Simulation summary

KGeO6I in P312
functional: optB86b-vdW
formation energy: -1.27 eV/atom

Ba2Pd2SiGe5 in Amm2, [010], [100] shear strain component = +3.6%
functional: HSE06
remark: doubtful
energy relative to the unstrained cell: 1.702 meV/atom

Zn2ScSn in P4/mmm
functional: r2SCAN
resistivity times mean free path, ρλ (in the basal plane): 14.44 10⁻¹⁶ Ω m²
resistivity times mean free path, ρλ (along c): 15.04 10⁻¹⁶ Ω m²

V5Mo3 in Cmmm
functional: PBEsol
density of states within about 0.2 eV of the Fermi level: 1.058 states/eV per atom
shear modulus (Hill average): 67.16 GPa
Young's modulus (Hill average): 183.5 GPa
Poisson's ratio (Hill average): 0.366
longitudinal speed of sound in a polycrystal: 6.239 km/s
transverse speed of sound in a polycrystal: 2.868 km/s

TiPtS3Se in P3m1, +1.6% biaxial strain parallel to (0001)
functional: rVV10
lowest optical phonon at the zone centre (negative if imaginary): 33.18 cm⁻¹

Bi2O2S in P-3m1, +2% biaxial strain parallel to (0001)
functional: HSE06
lowest optical phonon at the zone centre (negative if imaginary): 58.44 cm⁻¹

Au2Ag3 in Immm
functional: HSE06
calculated band gap: 0.00 eV

Mg4TaNbN6 in Cm, under 5 GPa
functional: SCAN+rVV10
volume: 11.7 Å³/atom

Pb2BiSbSe5 in Cm
functional: PET-MAD-S 1.6 (machine-learned potential)
lowest optical phonon at the zone centre (negative if imaginary): -95.49 cm⁻¹

GaSn3C3N in Pm
functional: HSE06
volume: 14.8 Å³/atom

WPtCu in P4/nmm
functional: PBEsol
density of states within about 0.2 eV of the Fermi level: 0.445 states/eV per atom

AgAuAl2O4 in P-6m2, uniaxial ε_[0001] = +3%, ε⊥ = 0
functional: ωB97X
calculated band gap: 6.16 eV

AgHg2AlTe4 in I-42m, under 6 GPa
functional: GW (G0W0 from r2SCAN)
calculated band gap: 1.35 eV

Hg2SnSiAs4 in I-4, +1% biaxial strain parallel to (001)
functional: SG4
energy relative to the unstrained cell: 1.104 meV/atom
mean in-plane stress, positive in tension: 0.681 GPa

FrLiCuPo2 in I-4m2
functional: PET-MAD-S 1.6 (machine-learned potential)
remark: doubtful: it relaxed to a cell whose proportions differ from the given one's by over 8%
lowest optical phonon at the zone centre (negative if imaginary): 49.21 cm⁻¹

Al5P2As3 in I-4m2, at 1.5 GPa
functional: r2SCAN
change in volume: -1.757 %